gaseous Y(SiH3)Cl2 | PBE0-D3(BJ) | d(Y-Si), centre to ligand 2.892 Å | d(Y-Cl), centre to ligand 2.427 Å | q(Y) of the central atom, IAO 1.28 e | Bader charge of the central Y atom 2.05 e